First-principles data

According to DFT-PBEsol, tetragonal Ba2Au4AlGe3 (barium gold aluminum germanide) in P-4m2 has a DOS near EF (about ±0.4 eV) of 0.459 states/eV per atom.
According to BEEF-vdW, Ba4Mg3Cd in Im-3m has a polycrystalline shear wave velocity of 1.702 km s⁻¹ and a Debye temperature from elastic wave velocities of 163.2 K.
According to MACE-MPA-0 (machine-learned potential), tetragonal SrCuZnGe2 (strontium copper zinc germanide) in P4/nmm has a C44 of 17.57 GPa, an isotropic Poisson ratio (VRH) of 0.329, a polycrystalline longitudinal sound velocity of 3.871 km s⁻¹, a polycrystalline shear wave velocity of 1.955 km s⁻¹ and a Debye temperature from elastic wave velocities of 239.8 K.
At the DFT-r2SCAN level, V_S^× (next to 5 Pb and 1 Sn) in monoclinic Pb6CdSnS8 (lead cadmium tin sulfide) in P2/m (32-atom supercell) shows an average outward relaxation of the first-neighbor shell around the defect of -0.096 Å and a largest displacement of a host atom of 0.419 Å.